DFT results

HSE06 hybrid DFT predicts that an As interstitial defect (As_i) in bromellite (beryllium monoxide) (charge state +3) has a dNN(As–Be) of 2.09 Å and an As–Be stretching force constant for the nearest Be atom of 11.4 eV/Å².